First-principles data

1. amorphous InGaZnO4 cooled from the melt at 3 K/ps, O atom (bonded to 2 Ga and 1 Zn at 1.85 to 1.93 Å), defect-free, quenched sample 7: DFT (r2SCAN) (remark: such values missed their lab check; a learned potential made the glass) nuclear quadrupole coupling constant C_Q of ¹⁷O 3.89 MHz, EFG asymmetry parameter η 0.22